DFT results

MgBi2Se4, free-standing 2D crystal / PBEsol / E_vac − E_VBM 5.16 eV
BiSb3Se3Te3, free-standing 2D crystal, uniaxial ΔL/L_0 = +3% along the in-plane direction orthogonal to a shortest lattice vector / r2SCAN (remark: doubtful) / E_vac − E_VBM 5.63 eV